{"compound": "Cl-loss channel forming Mo(CO)3⁻ in DEA to gaseous MoCl(CO)3", "method": "PBE0-D3(BJ)//ωB97X-D3(BJ)", "remark": "not checked against measurements", "0 K thermochemical limit for the reaction [eV]": 2.33}
{"compound": "capture of a free electron by vapor-phase B(CF3)Cl2 with dissociation to BCl2⁻ + CF3", "method": "PBE0-D3(BJ)//ωB97X-D3(BJ)", "remark": "not checked against measurements", "0 K thermochemical limit for the reaction [eV]": 2.92}
{"compound": "α-cristobalite SiO2(101) surface with 4.9 single silanol groups per nm²", "system": "Cl atom (in Cl3HHfLaO2; bonded to Hf and La) of the adsorbed product of the step La-O-H* + HfCl4 → La-O-HfCl3* + HCl (earlier: LaCp3 binds at O-H and loses Cp as CpH, then H2O replaces the grafted group's Cp with OH, releasing CpH (twice)), coverage 0.61 per nm²", "method": "r2SCAN on r2SCAN+rVV10 geometries", "remark": "the product may have lower forms", "Bader charge on Cl in the ground state [e]": -0.69, "q_Bader(Cl) with the core hole (hole charge included) [e]": 0.06, "number of electrons gained by the adsorbate on core-hole formation from Bader analysis, which overestimates the charge transfer": 0.13}
{"compound": "Al2O3 on Si(001)", "system": "model's 8 O atoms bonded to four Al in the amorphous Al2O3 in a stack", "method": "PBEsol on HSE06 geometries", "remark": "atoms' shifts narrowly missed their lab check; one small model of the interface", "average initial-state binding-energy shift ΔEB of the O 1s level from its mean in the interior of the amorphous Al2O3 [eV]": 0.19, "lowest initial-state O 1s BE shift with respect to the average line position inside the a-Al2O3 [eV]": -0.42, "highest initial-state O 1s CLS from the average line in the interior of the amorphous Al2O3 [eV]": 1.12}